Computed values

Rb2CaCdP2 (Ibam, #72) by r2SCAN+rVV10 -> energy above hull 0.0 meV/atom, cohesive energy 2.78 eV/atom, density 3.62 g/cm³